the gas-phase ligand exchange Ni(CH2CHCH2)Cp + AlI3 → NiCpI + Al(CH2CHCH2)I2 was studied in ωB97M-V//ωB97X-D3(BJ) (remark: not checked against measurements), where its 298 K reaction enthalpy equals 28.2 kJ/mol, its Gibbs free energy of the products relative to the reactants at 100 °C and 1 bar equals 15.5 kJ/mol, its Gibbs free energy of the products relative to the reactants at 200 °C and 1 bar equals 12.5 kJ/mol, its Gibbs free energy of the products relative to the reactants at 300 °C and 1 bar equals 9.6 kJ/mol and its Gibbs free energy of the products relative to the reactants at 400 °C and 1 bar equals 6.7 kJ/mol. Within r2SCAN-D4//PBE0-D3(BJ), the gas-phase reaction W(NMe2)6 → WH(NMe2)5 + MeN=CH2 (remark: not checked against measurements) is found to have a ΔH_298K for the reaction of 177.2 kJ/mol. the gas-phase reaction MoCpMe(CO)3 + H2 → MoCpH(CO)3 + CH4 was studied in CCSD(T)//PBE0-D3(BJ) (remark: not checked against measurements), where its ΔH_298K for the reaction equals -89.0 kJ/mol. the gas-phase reaction Ba(Me-amd)2 + H2O → Ba(OH)(Me-amd) + HMe-amd (Me-amd: N,N'-dimethylacetamidinato) was studied in ωB97M(2)//PBE0-D3(BJ) (remark: not checked against measurements), where its ΔH_298K for the reaction equals 14.1 kJ/mol. the gas-phase ligand exchange GeCl4 + Zn(C2H5)2 → GeCl3CH2CH3 + Zn(C2H5)Cl was studied in r2SCAN-D4//ωB97X-D3(BJ) (remark: not checked against measurements), where its 298 K reaction enthalpy equals -123.7 kJ/mol. the vapor-phase ligand metathesis of ScBr₃ with BH₃ giving ScHBr₂ and BH₂Br was studied in ωB97M-V//ωB97X-D3(BJ) (remark: not checked against measurements), where its 298 K reaction enthalpy equals 126.6 kJ/mol, its Gibbs free energy of the products relative to the reactants at 100 °C and 1 bar equals 115.0 kJ/mol, its Gibbs free energy of the products relative to the reactants at 200 °C and 1 bar equals 111.3 kJ/mol, its Gibbs free energy of the products relative to the reactants at 300 °C and 1 bar equals 107.3 kJ/mol and its Gibbs free energy of the products relative to the reactants at 400 °C and 1 bar equals 103.2 kJ/mol. Within ωB97M(2)//PBE0-D3(BJ), the gas-phase reaction AsH2I → AsH + HI (remark: not checked against measurements) is found to have a ΔH_298K for the reaction of 200.6 kJ/mol. the gas-phase reaction GaMe2(NiPr2) → GaMe2(NHiPr) + propene was studied in ωB97M-V//PBE0-D3(BJ) (remark: not checked against measurements), where its ΔH_298K for the reaction equals 61.9 kJ/mol, its Gibbs free energy of reaction at 298 K and 1 bar equals 4 kJ/mol, its Gibbs free energy of reaction at 500 K and 1 bar equals -35 kJ/mol and its Gibbs free energy of reaction at 700 K and 1 bar equals -74 kJ/mol. the gas-phase reaction HN(CH3)2 + Si(O)(OSiH3)2 → Si(OH)(OSiH3)2(N(CH3)2) (second reactant: a molecular model of a silanone, which is an Si=O; surface modeled: silica) was studied in ωB97M-V//ωB97X-D3(BJ) (remark: not checked against measurements), where its 298 K reaction enthalpy equals -259.4 kJ/mol, its Gibbs free energy of the products relative to the reactants at 100 °C and 1 bar equals -197.5 kJ/mol, its Gibbs free energy of the products relative to the reactants at 200 °C and 1 bar equals -180.8 kJ/mol, its Gibbs free energy of the products relative to the reactants at 300 °C and 1 bar equals -164.4 kJ/mol and its Gibbs free energy of the products relative to the reactants at 400 °C and 1 bar equals -148.1 kJ/mol. Within r2SCAN-D4//ωB97X-D3(BJ), the silyl-transfer reaction Rh(CH₂CHCH₂)₃ + Si₂H₆ → Rh(CH₂CHCH₂)₂(SiH₃) + SiH₃CH₂CHCH₂ in the gas phase (remark: not checked against measurements) is found to have a 298 K reaction enthalpy of -36.4 kJ/mol. gas-phase abstraction from SiHCl₃ by SiH₃ to form SiHCl₂ and SiH₃Cl was studied in PW6B95-D3(BJ)//ωB97X-D3(BJ), where its 298 K reaction enthalpy equals 1.9 kJ/mol. the gas-phase reaction Ru(C6H6)(chd) → Ru(chd) + C6H6 (chd: 1,3-cyclohexadiene) was studied in r2SCAN+rVV10//PBE0-D3(BJ) (remark: not checked against measurements), where its ΔH_298K of reaction equals 317.9 kJ/mol. WOF₄ + CO → WF₄ + CO₂ (O transfer, gas phase) was studied in r2SCAN-D4//ωB97X-D3(BJ) (remark: the same calculation in ωB97M-V missed its lab check on transition metals' reaction enthalpies), where its 298 K reaction enthalpy equals 157.6 kJ/mol. the gas-phase reaction B(vinyl)3 → BH(vinyl)2 + C2H2 was studied in PBE0-D3(BJ) (remark: not checked against measurements), where its ΔH_298K for the reaction equals 211.1 kJ/mol and its reaction entropy at a temperature of 298 K and a pressure of 1 bar equals 148 J/(mol K). the gas-phase reaction GaEt3 + NH3 → GaEt2(NH2) + C2H6 was studied in PBE0-D3(BJ) (remark: not checked against measurements), where its ΔH_298K for the reaction equals -67.8 kJ/mol and its reaction entropy at a temperature of 298 K and a pressure of 1 bar equals -2 J/(mol K). Within ωB97M(2)//PBE0-D3(BJ), the gas-phase reaction BH2(NEt2) → BH + HNEt2 (remark: not checked against measurements) is found to have a ΔH_298K for the reaction of 510.8 kJ/mol.